Calculated properties

Ta₃Ge₄Si₂ (space group No. 21) was studied in AM05, where its D(E) averaged from about 0.2 eV below to about 0.2 eV above E_F equals 0.354 states/eV per atom.
Within HSE06, ScRuPtSn (space group No. 119) is found to have a D(E) averaged from about 0.2 eV below to about 0.2 eV above E_F of 0.205 states/eV per atom and an average Fermi velocity of 9.400 10⁵ m/s.
Within LDA, MgSe₂ (space group No. 166) (+1.2% isotropic strain within the (0001) plane) is found to have a D(E) averaged from about 0.2 eV below to about 0.2 eV above E_F of 0.138 states/eV per atom, an E_strained − E_unstrained of 1.948 meV atom⁻¹ and a half-trace of the in-plane stress tensor (compression negative) of 1.053 GPa.
Within WC, Y₂Cu₂GeSn (space group No. 156) is found to have a D(E) averaged from about 0.2 eV below to about 0.2 eV above E_F of 0.180 states/eV per atom.
Within r²SCAN+SOC, LaY₂NO₂ (space group No. 164) (remark: doubtful: the average over energy may be far from the value at the Fermi level itself, and can even change the other way) is found to have a D(E) averaged from about 0.2 eV below to about 0.2 eV above E_F of 0.193 states/eV per atom.
TiNbMo₄ (space group No. 216) was studied in PBEsol+SOC, where its D(E) averaged from about 0.2 eV below to about 0.2 eV above E_F equals 0.816 states/eV per atom.
BaCdIn₃ (space group No. 119) was studied in PBEsol, where its D(E) averaged from about 0.2 eV below to about 0.2 eV above E_F equals 0.328 states/eV per atom, its G_Hill equals 21.15 GPa, its isotropic Young's modulus in the Voigt–Reuss–Hill (VRH) scheme equals 54.42 GPa, its C11 equals 65.10 GPa, its C12 equals 24.62 GPa and its C13 equals 32.64 GPa.
Within PBEsol, MgCdHgSnO₄ (space group No. 8) is found to have a D(E) averaged from about 0.2 eV below to about 0.2 eV above E_F of 0.121 states/eV per atom.
Within HSE06, Pd2AgAl (space group P4/mmm) is found to have a D(E) averaged from about 0.2 eV below to about 0.2 eV above E_F of 0.234 states/eV per atom and an average Fermi velocity of 11.10 10⁵ m/s.
Within HSE06, LaNiCuGa (space group R3m) (+1.5% uniaxial strain along [1-100]) is found to have a D(E) averaged from about 0.2 eV below to about 0.2 eV above E_F of 0.603 states/eV per atom, an average Fermi velocity of 4.525 10⁵ m/s, an E_strained − E_unstrained of 0.998 meV atom⁻¹ and a uniaxial tensile stress (negative in compression) of 1.226 GPa.
ZrHfN₂ (space group No. 187) was studied in BLYP, where its D(E) averaged from about 0.2 eV below to about 0.2 eV above E_F equals 0.260 states/eV per atom.
Within revTPSS, HfFe₅ (space group No. 65) is found to have a D(E) averaged from about 0.2 eV below to about 0.2 eV above E_F of 0.620 states/eV per atom, a spin polarization around the Fermi energy of -34.36 % and a highest spin moment of any atom of 2.385 Bohr magnetons.